DFT results

DFT-PBE gives ReS2Se2W (space group P3m1, No. 156) (remark: doubtful: it includes the strain energy of another functional's geometry) an enthalpy of formation of -0.43 eV per atom.

SCAN predicts that Mg7S5Se2 (space group I-4m2, No. 119) (remark: doubtful: it includes the strain energy of another functional's geometry) has an enthalpy of formation of -1.60 eV per atom.

DFT-PBEsol gives NbSe5Ta (space group I4mm, No. 107) an enthalpy of formation of -0.22 eV per atom.

DFT-r2SCAN gives Ga6InN8Y (space group C2/m, No. 12) an enthalpy of formation of -0.26 eV per atom.

vdW-DF-cx predicts that KCdSb (space group P4/nmm) has an enthalpy of formation of -0.44 eV per atom.

revPBE predicts that BiO6Pb2Ta (space group Amm2, No. 38) (remark: doubtful: it includes the strain energy of another functional's geometry) has an enthalpy of formation of -1.59 eV per atom.

MS2 predicts that TiSi (space group Cmmm) (remark: doubtful: it includes the strain energy of another functional's geometry) has an enthalpy of formation of -0.45 eV per atom. Measurements on TiSi (Pnma) find a formation enthalpy of -159 kJ/mol.

DFT-PBE predicts that Au4Cu2Pd3Sb3 (space group P3m1, No. 156) has an enthalpy of formation of 0.08 eV per atom.

PBE+D4 gives ordered GaTe0.25Se0.5S0.25 (space group P3m1, No. 156) (P3m1 chemical order, 0% hetero-pairs) (remark: doubtful: it includes the strain energy of another functional's geometry) an enthalpy of formation of -0.49 eV per atom.

SevenNet-0 (machine-learned potential) gives BaO6PbSnZr (space group P4mm, No. 99) an enthalpy of formation of -2.34 eV per atom.

PBE+U predicts that Cr9Na2O19 (space group C2/m, No. 12) has an enthalpy of formation of -1.94 eV per atom.

AM05 predicts that C4Nb3Si2Ti3 (space group P3m1, No. 156) has an enthalpy of formation of -0.81 eV per atom.